[transition-state theory on rev-vdW-DF2//r2SCAN+rVV10] amorphous Si3N4 surface with 4.3 NH2 nm⁻² and 4.3 NH nm⁻², reaction N-[C4H8O]* + Ru(EtCp)(dmpd) → N-Ru(EtCp)* + [C4H8O]dmpd* (Ru(EtCp)(dmpd) = (2,4-dimethylpentadienyl)(ethylcyclopentadienyl)ruthenium) at a full inhibitor layer of butanal (bound by butanal → C4H8O*; 0.9 per nm²), 10 Pa gas pressure, 1.16 nm² cell (remark: not checked against measurements; crowded by its periodic images; from a constrained structure, not a true saddle; its edge-sharing tetrahedra may be unusually reactive; one patch of a glass that a learned potential made; the final products' energy is unknown; the slab has a lower form; with estimated vibrations): lg(r_net / s⁻¹) per site, competing pathways excluded, T = 150 °C = -65.3, lg(r_net / s⁻¹) per site, competing pathways excluded, T = 250 °C = -53.0, lg(r_net / s⁻¹) per site, competing pathways excluded, T = 350 °C = -44.6
[r²SCAN] a-InGaZnO4 (cooling rate 3 K/ps), Ga atom (bonded to 5 O; 3.50 Å from the defect) at an O vacancy (charge 0; the missing O was bonded to 1 In, 1 Ga and 2 Zn; nearest metals In at 1.5 Å, Ga at 1.8 Å, Zn at 2.2 Å, Zn at 2.7 Å and Ga at 3.5 Å) (remark: not checked against measurements; a learned potential made the glass; includes a lasting rearrangement of the glass; with the core hole its sign may differ): Ga 1s binding energy shift in the initial-state approximation, relative to the Ga mean in the pristine film = 0.10 eV, initial-state Ga 1s core-level binding energy shift relative to the same atom in the defect-free structure = 0.06 eV
[PBEsol + Boltzmann transport with a constant mean free path] B2 LuZn [Pm-3m], r2SCAN structure (remark: the same calculation in r2SCAN missed its lab check; the mean Hall coefficient's sign depends on the scattering that is assumed): 295 K ordinary Hall coeff. (low field, − for electrons, + for holes) = 0.816 ×10⁻¹⁰ m³/C
[LAK on r2SCAN geometries] non-crystalline In-Ga oxide of metal composition In:Ga = 1:5, Ga atom (neighbours O at 1.81, 1.85, 1.87 and 1.89 Å; nearest metal Ga at 3.10 Å; 4.29 Å from the defect) at an O vacancy (charge +1; the missing O was bonded to 4 Ga; nearest metals Ga at 1.9 Å, Ga at 2.1 Å, Ga at 2.4 Å, Ga at 2.4 Å and Ga at 3.2 Å) (remark: a learned potential made the glass; this form is never the stable one in HSE06): s-projected atomic spin population (PAW sphere) = 0.005 electrons, p-electron spin moment of the atom within its PAW sphere = 0.004 electrons, nd↑ − nd↓ in the atom's PAW sphere = 0.001 electrons
[ωB97M-V//ωB97X-D3(BJ)] gas-phase dissociative electron attachment e⁻ + HfCl2(OMe) → HfCl2⁻ + OCH3 (remark: not checked against measurements): thermochemical threshold at 0 K = 3.83 eV
[HSE06 on r2SCAN+rVV10 geometries] h-BN-like GaN with 18.8% Si and 6.25% compensating vacancies on the cation sublattice, constrained to be planar, zero pressure, one Ga36Si9N48 SQS (remark: this method missed its lab check): calculated Eg (counting any defect levels) = 2.92 eV
[transition-state theory on optB88-vdW//r2SCAN+rVV10] amorphous TiO2 with 4.1 OH/nm², reaction O-H* + MoCl5 → O-MoCl4* + HCl at a full inhibitor layer of 3-hexyne (bound by hexyne + H* → C6H11*; 2.7 per nm²), less one molecule per cell,, 10 Pa gas pressure, 1.46 nm² cell (remark: not checked against measurements; an unconfirmed saddle; its electronic state is in doubt; one patch of a glass that a learned potential made; the separated products may be too high; with estimated vibrations): lg(r_net / s⁻¹) per site, competing pathways excluded, T = 250 °C = 3.3, lg(r_net / s⁻¹) per site, competing pathways excluded, T = 400 °C = 2.9, lg(r_net / s⁻¹) per site, competing pathways excluded, T = 550 °C = 2.4
[B2GP-PLYP-D3(BJ)//ωB97X-D3(BJ)] dissociative (e,2e) reaction of gas-phase RuFCl2 leading to neutral RuFCl and the Cl⁺ ion (remark: not checked against measurements; an electronic state is unsure): thermochemical threshold at 0 K = 15.21 eV